{"formula": "α-cristobalite SiO2(101) with 4.9 single silanols per nm²", "case": "Mo atom (in C8H19MoN2O; bonded to 2 N and O, and to O of the surface) of the adsorbed product of the step O-Mo(NtBu)2(NMe2)* + H2O → O-Mo(NtBu)2(OH)* + HNMe2 (earlier: Mo(NtBu)2(NMe2)2 binds at O-H and loses NMe2 as HNMe2), coverage 0.61 per nm²", "xc": "HSE06 ΔSCF on r2SCAN+rVV10 geometries", "remark": "its lab check passed, but had no case like this; its calibration, in a metal, may not carry over; the product may have lower forms; less sure for a transition metal in a compound", "Mo 3d5/2 core-level binding energy (CLBE, from the surface's pre-adsorption vacuum level, aligned to one measured peak) [eV]": 237.39}
{"formula": "an isolated pair of neutral Cu and Nb atoms", "case": "lowest electronic state found, positive if the Nb end is positive", "xc": "scalar-relativistic r2SCAN", "μ(R = 2.2 Å) [D]": 1.39}
{"formula": "clean tungsten (110) surface", "case": "HfCl4 adsorbed on a full inhibitor layer of acetylacetone (enol) (bound by Hacac → C5H7O2* + ½ H2; 2.7 per nm²), less one molecule per cell,, surface cell area 1.48 nm²", "xc": "transition-state theory on optB88-vdW//r2SCAN+rVV10", "remark": "not checked against measurements; with estimated vibrations", "activation energy for molecular desorption from the Arrhenius equation at 250 °C [eV]": 2.54, "log10 of the rate coefficient for molecular desorption in s⁻¹ at 150 °C": -12.0, "log10 of the rate coefficient for molecular desorption in s⁻¹ at 250 °C": -6.2, "log10 of the rate coefficient for molecular desorption in s⁻¹ at 350 °C": -2.3}
{"formula": "aqueous complexation reaction [Ru(NH2OH)(H2O)5]2+ + NH2OH = [Ru(NH2OH)2(H2O)4]2+ + H2O", "case": "ligand, in any protonation state: hydroxylamine", "xc": "DLPNO-CCSD(T)/CBS//B3LYP-D4 plus ωB97M-V/SMD solvation with no outer waters", "remark": "the same calculation in ωB97M-V/SMD missed its lab check; the method's mean absolute error on like measurements is 9.5 log units", "log10 of the association constant at 25 °C": 8.8}
{"formula": "layered hexagonal phase of GaN with a gadolinium cation fraction of 16.7%, constrained to stay flat", "case": "on a wurtzite-phase (0001) template at 0% epitaxial strain, single quasirandom Ga40Gd8N48 supercell", "xc": "r2SCAN+rVV10", "remark": "not checked against measurements", "relative energy with respect to the wurtzite film [meV per formula unit]": 459.3}
{"formula": "clean cobalt (0001) surface", "case": "tetrakis(dimethylamido)hafnium adsorbed on a full inhibitor layer of bis(dimethylamino)dimethylsilane (bound by SiMe2(NMe2)2 → SiC6H17N2* + ½ H2; 0.7 per nm²), surface cell area 1.47 nm²", "xc": "transition-state theory on r2SCAN+rVV10", "remark": "not checked against measurements; the inhibitors move aside, over an unknown barrier; with estimated vibrations", "activation energy for molecular desorption from the Arrhenius equation at 250 °C [eV]": 1.77, "log10 of the pre-exponential for desorption of the adsorbed molecule without reaction, in s⁻¹, at 250 °C": 22.3, "log10 of the rate coefficient for molecular desorption in s⁻¹ at 150 °C": 1.2, "log10 of the rate coefficient for molecular desorption in s⁻¹ at 250 °C": 5.2, "log10 of the rate coefficient for molecular desorption in s⁻¹ at 350 °C": 7.9}
{"formula": "gas-phase reaction GeCl3Br⁻ → GeCl3 + Br⁻", "xc": "ωB97M-V//ωB97X-D3(BJ)", "remark": "not checked against measurements", "dissociation energy (T = 0 K) [eV]": 1.94}
{"formula": "amorphous indium zinc oxide (5:1 In:Zn) with one O replaced by N", "case": "O site originally coordinated by Zn (1.93 Å) and two In (2.10 and 2.14 Å)", "xc": "HSE06 (relaxed in HSE06)", "remark": "a learned potential made the glass; not checked against measurements, and a related check on crystals missed; the RPA puts such levels lower in energy; one site in one model", "Ec − ε(+/−) [eV]": -0.13}
{"formula": "OH/H-terminated Si(100)-(2×1) (one of each per dimer, all OH on the same side of the dimer row)", "case": "O atom (in C2H4O2; bonded to H and C) of reacted acetic acid (inserted into a surface Si-Si bond), adsorbed at a surface density of 0.85 × 10¹⁴ per cm²", "xc": "HSE06 ΔSCF on r2SCAN+rVV10 geometries", "remark": "other products may be lower", "O 1s core-level binding energy (CLBE, from the surface's pre-adsorption vacuum level, aligned to one measured peak) [eV]": 537.38}
{"formula": "Ti_5 cluster adsorbed on Cu(100)", "case": "without surface reaction", "xc": "DFT (PBEsol)", "remark": "the same calculation in r2SCAN+rVV10 missed its lab check", "energy of the heaped or upright form less the flat-lying form [eV]": 0.19}
{"formula": "F on O's site in amorphous In-Ga oxide (In:Ga = 3:1)", "case": "charge +1, as a fluoride ion, with F bonded to Ga at 1.86 Å, In at 2.32 Å", "xc": "r2SCAN meta-GGA", "remark": "a learned potential made the glass", "ω_max of the defect (harmonic, host fixed) [cm⁻¹]": 459, "net charge on that F (Bader partitioning) [e]": -0.80}
{"formula": "gaseous InCp", "case": "name: (cyclopentadienyl)indium", "xc": "ωB97M-V//ωB97X-D3(BJ)", "remark": "not checked against measurements; more diffuse functions might bind the anion more; the ion is at best metastable", "adiabatic electron affinity EA_ad (anion undergoes rearrangement) [eV]": -0.25, "VDE (rearranged anion) [eV]": 0.13}
{"formula": "a-HfO2 with a surface OH coverage of 6.7 per nm²", "case": "tricarbonyl(trimethylenemethane)ruthenium adsorbed on a full inhibitor layer of (dimethylamino)trimethylsilane (bound by SiMe3(NMe2) + H* → SiC3H9* + C2H7N; 2.5 per nm²), surface cell area 1.19 nm²", "xc": "transition-state theory on rev-vdW-DF2//r2SCAN+rVV10", "remark": "not checked against measurements; one patch of a glass that a learned potential made; with estimated vibrations", "log10 of the rate coefficient for molecular desorption in s⁻¹ at 150 °C": 12.2}
{"formula": "gaseous RhH(C2H4)2(acac)(NH2)", "case": "acac: acetylacetonate", "xc": "ωB97X-D3(BJ)", "permanent dipole moment [D]": 2.47}
{"formula": "unsupported 6-cation-layer Hf0.5Zr0.5O2 (010) slab cleaved from the monoclinic P21/c phase", "case": "alternating Hf and Zr planes, 3 H2O adsorbed per 27 Å² cell on each surface", "xc": "r2SCAN+rVV10", "remark": "not checked against measurements; some molecules are loosely bound and turn easily; sensitive to the arrangement of H", "mean bond length in cation plane 1 from the higher-E_vac surface [Å]": 2.129, "mean bond length in cation plane 2 from the higher-E_vac surface [Å]": 2.136, "mean bond length in cation plane 3 from the higher-E_vac surface [Å]": 2.135, "mean bond length in cation plane 4 from the higher-E_vac surface [Å]": 2.135, "mean bond length in cation plane 5 from the higher-E_vac surface [Å]": 2.136, "mean bond length in cation plane 6 from the higher-E_vac surface [Å]": 2.128}
{"formula": "gas-phase dissociative ionization e⁻ + SiCl3(NMe2) → SiCl2(NMe2)⁺ + Cl + 2 e⁻", "xc": "CCSD(T)//ωB97X-D3(BJ)", "remark": "not checked against measurements", "reaction threshold energy from thermochemistry at 0 K [eV]": 11.34}